Computed values

1. gas-phase reaction MoO2F2 + HI → MoO2FI + HF: ωB97X-D3(BJ) Mo-I distance (new bond in the first product) 2.58 Å, Mo-I Mayer bond order (new bond in the first product) 1.11, Hirshfeld charge on the Mo in the first product 0.92 e, H-F distance (new bond in the second product) 0.93 Å, H-F Mayer bond order (new bond in the second product) 0.97
2. an intermediate of the gas-phase ligand exchange MoO2I2 + BH3 → MoH(O)2I + BH2I, singlet, with both the old and the new bonds: ωB97X-D3(BJ) Mo-I distance (bond that the reaction breaks) 2.75 Å, Mo-I Mayer bond order (bond that the reaction breaks) 0.66, B-H distance (bond that the reaction breaks) 1.23 Å, B-H Mayer bond order (bond that the reaction breaks) 0.79, Mo-H distance (bond that the reaction forms) 2.15 Å, Mo-H Mayer bond order (bond that the reaction forms) 0.16
3. saddle point for the gas-phase MoO2I2 + SiH2Cl2 → MoO2ClI + SiH2ClI ligand-exchange reaction, singlet path: ωB97X-D3(BJ) Mo-I distance (breaking bond) 2.72 Å, Mo-I Mayer bond order (breaking bond) 0.79, Si-Cl distance (breaking bond) 2.29 Å, Si-Cl Mayer bond order (breaking bond) 0.70, Mo-Cl distance (forming bond) 2.56 Å, Mo-Cl Mayer bond order (forming bond) 0.52
4. exchange reaction MoO2I2(g) + AlH3(g) → MoH(O)2I(g) + AlH2I(g): ωB97X-D3(BJ) Mo-I distance (reacting bond in the first reactant) 2.57 Å, Mo-I Mayer bond order (reacting bond in the first reactant) 1.12, Hirshfeld charge on the Mo in the first reactant 0.75 e, Al-H distance (reacting bond in the second reactant) 1.59 Å, Al-H Mayer bond order (reacting bond in the second reactant) 0.95, Hirshfeld charge on the Al in the second reactant 0.49 e
5. abstraction TS for MoI4(g) + SiH3(g) → MoI3(g) + SiH3I(g), quartet path: ωB97X-D3(BJ) Mo-I distance (breaking bond) 2.64 Å, Mo-I Mayer bond order (breaking bond) 0.83, Si-I distance (forming bond) 2.67 Å, Si-I Mayer bond order (forming bond) 0.65
6. exchange reaction MoO2I2(g) + SiH2Cl2(g) → MoH(O)2I(g) + SiHCl2I(g): ωB97X-D3(BJ) Mo-I distance (reacting bond in the first reactant) 2.57 Å, Mo-I Mayer bond order (reacting bond in the first reactant) 1.12, Hirshfeld charge on the Mo in the first reactant 0.75 e, Si-H distance (reacting bond in the second reactant) 1.47 Å, Si-H Mayer bond order (reacting bond in the second reactant) 0.94, Hirshfeld charge on the Si in the second reactant 0.35 e